Compound, Space group, Theory, Result
Sc₂Ba₃F₁₂, #127, DFT (r2SCAN), hole mass (in the ab plane) 5.8 m_e; hole mass (along c) 28 m_e
Pt₂BaGe₂, #63, DFT (r2SCAN), resistivity times mean free path along worst axis 39.8 ×10⁻¹⁶ Ω m²
ThCe₂Ca₃As₆, #12, r2SCAN+rVV10, volume 26.6 Å³/atom
PtMn₃Nb₂, #194, DFT (r2SCAN), states at the Fermi level 0.69 per eV per atom